{"compound": "Lu₂TiNbO₇ (lutetium titanium niobium oxide)", "space_group": "Cmcm, no. 63", "method": "EV93", "net magnetization [Bohr magnetons per atom]": 0.09}